Calculated properties

DFT (r2SCAN) run on amorphous indium-zinc oxide (2:1 In:Zn), In atom (bonded to 5 O; 3.66 Å from the defect) at an O vacancy (charge +2; the missing O was bonded to 3 In; nearest metals In at 2.0 Å, In at 2.5 Å, In at 3.4 Å, In at 3.5 Å and In at 3.7 Å) (remark: such values missed their lab check, which had only other elements; a learned potential made the glass) finished: C_Q (e²qQ/h) of ¹¹⁵In = -221 MHz, asymmetry η_Q of the quadrupole coupling tensor = 0.42
LAK on r2SCAN geometries run on non-crystalline In–Ga–Zn oxide with [In]:[Ga]:[Zn] = 2:3:1, In atom (bonded to 6 O at 2.16 to 2.29 Å), defect-free, melt-quenched sample 5 (remark: such values missed their lab check, which had only other elements; a learned potential made the glass) finished: C_Q (e²qQ/h) of ¹¹⁵In = 115 MHz